* a 6-layer stack of MoS2 in AbA BcB AbA BcB CaC BcB stacking, sites lettered from the bottom, anions in capitals: r²SCAN+rVV10 (remark: not checked against measurements) proportion of the conduction-band-edge state localised in layer 5 from the bottom 0.00 %, proportion of the conduction-band-edge state localised in layer 6 from the bottom 0.00 %